Computed values

MgBe2S3 in Cc by r2SCAN meta-GGA (remark: without LO-TO splitting) -> highest zone-center phonon frequency 556 cm-1
Ca4N2ClI in P-6m2 by r2SCAN meta-GGA (remark: without LO-TO splitting) -> highest zone-center phonon frequency 493 cm-1